Crystal & System & Theory & Remark & out-of-plane induced polarization at 1 MV/cm (softer sense) [μC/cm2] & ESD (1 MV/cm, field normal to film, softer sense) [J/cm³] \\
\hline
rutile TiO₂ with 1 Ti replaced by Al and 1 interstitial hydrogen in a supercell of 8 formula units & lowest-energy configuration found, (110) film under 0% biaxial strain, space group P1, ideal rutile axes with a ≤ b, single domain, constant strain, 0 K & DFT-LDA & the same calculation in r2SCAN+rVV10 missed its lab check; the cell is polar, so this may be a frozen ferroelectric's response; r2SCAN+rVV10 missed a lab check of how strain shifts anatase's soft mode; undoped rutile TiO2 comes out much too soft & 11.76 & 5.15 \\
rutile-type TiO₂ with 2 substitutional Sc on the Ti sublattice and 1 vacancy on the O sublattice per 8-formula-unit cell & coherent (101) epitaxy on IrO₂, most stable of the configurations tested, P1, ideal rutile setting, single-domain state at 0 K, strain held fixed & DFT (PBEsol) & the same calculation in r2SCAN+rVV10 missed its lab check; r2SCAN+rVV10 missed a lab check of how strain shifts anatase's soft mode; undoped rutile TiO2 comes out much too soft & 3.90 & 1.95 \\
TiO₂ in the rutile structure & (101) film at +1% biaxial strain, space group P1, the ideal rutile cell's axes, single domain at 0 K and fixed strain & DFT (PBEsol) & the same calculation in r2SCAN+rVV10 missed its lab check; its symmetry isn't settled; r2SCAN+rVV10 missed a lab check of how strain shifts anatase's soft mode; undoped rutile TiO2 comes out much too soft & 35.70 & 11.91 \\
perovskite compound SrTiO₃ & (110) film at +1% biaxial strain, space group Cc, pseudocubic axes a ≤ b, single domain at 0 K and fixed strain & r²SCAN+rVV10 with PBEsol's Born charges and ε∞ & this method missed its lab check; seems to include a switch that may be irreversible; the cell is polar, so this may be a frozen ferroelectric's response; its symmetry isn't settled; r2SCAN+rVV10 missed a lab check of how strain shifts anatase's soft mode; omits the quantum motion that keeps real SrTiO3 non-polar & 31.87 & 5.92 \\
Sn-substituted anatase TiO₂ (1 Sn on Ti sites per 8 formula units) & monodomain P-42m phase under (101) epitaxial strain of 0%, referred to ideal anatase axes, fixed-strain response at 0 K & r²SCAN+rVV10 with PBEsol's Born charges and ε∞ & this method missed its lab check; r2SCAN+rVV10 missed a lab check of how strain shifts anatase's soft mode & 4.44 & 2.22 \\
perovskite (SrTiO₃)_4 containing 1 Sr-site La and 1 Ti-site Al & lowest-energy configuration found, (001) film under +1% biaxial strain, space group P1, pseudocubic axes with a ≤ b, single domain, constant strain, 0 K & DFT-LDA & the same calculation in r2SCAN+rVV10 missed its lab check; for one orientation of the dopants; the cell is polar, so this may be a frozen ferroelectric's response; r2SCAN+rVV10 missed a lab check of how strain shifts anatase's soft mode; omits the quantum motion that keeps real SrTiO3 non-polar & 4.65 & 2.32 \\
perovskite SrTiO3 with 1 Zr for Ti in 4 formula units & (001) film at -3% biaxial strain, space group P4, pseudocubic axes a ≤ b, single domain at 0 K and fixed strain & r²SCAN+rVV10 with PBEsol's Born charges and ε∞ & this method missed its lab check; for one orientation of the dopants; the cell is polar, so this may be a frozen ferroelectric's response; r2SCAN+rVV10 missed a lab check of how strain shifts anatase's soft mode; omits the quantum motion that keeps real SrTiO3 non-polar & 3.67 & 1.85 \\
perovskite SrTiO3 with 4 Ba for Sr in 8 formula units & one quasi-random cell, (001) film at -2% biaxial strain, space group P42mc, pseudocubic axes a ≤ b, single domain at 0 K and fixed strain & DFT-LDA & the same calculation in r2SCAN+rVV10 missed its lab check; for one orientation of the dopants; the cell is polar, so this may be a frozen ferroelectric's response; r2SCAN+rVV10 missed a lab check of how strain shifts anatase's soft mode; omits the quantum motion that keeps real SrTiO3 non-polar & 3.24 & 1.65 \\
rutile-type TiO₂ with 1 substitutional Mg on the Ti sublattice and 1 vacancy on the O sublattice per 8-formula-unit cell & energetically most favorable arrangement found, (110) epilayer strained to match IrO₂, Cm space group, axes of the rutile parent cell with a ≤ b, single-domain fixed-cell response at 0 K & r²SCAN+rVV10 with PBEsol's Born charges and ε∞ & this method missed its lab check; functionals disagree on whether it's polar; for one orientation of the dopants; the cell is polar, so this may be a frozen ferroelectric's response; r2SCAN+rVV10 missed a lab check of how strain shifts anatase's soft mode; undoped rutile TiO2 comes out much too soft & 6.83 & 3.42 \\
rutile-type TiO₂ with 2 substitutional Al on the Ti sublattice and 1 vacancy on the O sublattice per 8-formula-unit cell & -2% biaxially strained (101) film, most stable arrangement identified, space group P1, axes as in ideal rutile, single-domain state at constant strain and 0 K & DFT-LDA & the same calculation in r2SCAN+rVV10 missed its lab check; r2SCAN+rVV10 missed a lab check of how strain shifts anatase's soft mode; undoped rutile TiO2 comes out much too soft & 5.02 & 2.51 \\
Ba-substituted perovskite SrTiO₃ (1 Ba on Sr sites per 4 formula units) & (111) film at +2% biaxial strain, space group Pm, pseudocubic axes a ≤ b ≤ c, single domain at 0 K and fixed strain & DFT-LDA & the same calculation in r2SCAN+rVV10 missed its lab check; for one orientation of the dopants; seems to include a switch that may be irreversible; the cell is polar, so this may be a frozen ferroelectric's response; its symmetry isn't settled; r2SCAN+rVV10 missed a lab check of how strain shifts anatase's soft mode; omits the quantum motion that keeps real SrTiO3 non-polar & 38.40 & 17.84 \\
rutile-type TiO₂ with 2 substitutional Al on the Ti sublattice and 1 vacancy on the O sublattice per 16-formula-unit cell & (110) film with in-plane lattice fixed to MoO₂, most favorable arrangement found, C2 symmetry, a ≤ b in the ideal rutile frame, one domain, fixed-cell response at 0 K & r²SCAN+rVV10 with PBEsol's Born charges and ε∞ & this method missed its lab check; the rutile cell can't hold a distortion that may lower it; functionals disagree on whether it's polar; for one orientation of the dopants; r2SCAN+rVV10 missed a lab check of how strain shifts anatase's soft mode; undoped rutile TiO2 comes out much too soft & 4.52 & 2.23 \\
rutile-type TiO₂ with 2 substitutional La on the Ti sublattice and 1 vacancy on the O sublattice per 8-formula-unit cell & lowest-energy configuration found, (001) film under 0% biaxial strain, space group P1, ideal rutile axes with a ≤ b, single domain, constant strain, 0 K & r²SCAN+rVV10 with PBEsol's Born charges and ε∞ & this method missed its lab check; the rutile cell is partly reconstructed; r2SCAN+rVV10 missed a lab check of how strain shifts anatase's soft mode; undoped rutile TiO2 comes out much too soft & 2.13 & 1.07 \\
rutile TiO₂ with 1 Ti replaced by Si in a supercell of 8 formula units & (110) layer locked in plane to the IrO₂ lattice, single-domain monoclinic Cm, parent rutile cell with b ≥ a, all lattice vectors held fixed, 0 K & r²SCAN+rVV10 with PBEsol's Born charges and ε∞ & this method missed its lab check; for one orientation of the dopants; the cell is polar, so this may be a frozen ferroelectric's response; r2SCAN+rVV10 missed a lab check of how strain shifts anatase's soft mode; undoped rutile TiO2 comes out much too soft & 5.40 & 2.67 \\
rutile TiO2 with 2 Al for Ti and 1 O vacancy in 16 formula units & lowest arrangement found, (101) film at -2% biaxial strain, space group P1, the ideal rutile cell's axes, single domain at 0 K and fixed strain & r²SCAN+rVV10 with PBEsol's Born charges and ε∞ & this method missed its lab check; the rutile cell can't hold a distortion that may lower it; for one orientation of the dopants; the cell is polar, so this may be a frozen ferroelectric's response; r2SCAN+rVV10 missed a lab check of how strain shifts anatase's soft mode; undoped rutile TiO2 comes out much too soft & 15.76 & 6.66 \\
TiO₂ in the rutile structure & (111) film strained 50% of the way to the lattice of SnO2, space group Cc, the ideal rutile cell's axes a ≤ b, single domain at 0 K and fixed strain & DFT (PBEsol) & the same calculation in r2SCAN+rVV10 missed its lab check; the cell is polar, so this may be a frozen ferroelectric's response; r2SCAN+rVV10 missed a lab check of how strain shifts anatase's soft mode; undoped rutile TiO2 comes out much too soft & 28.34 & 9.78 \\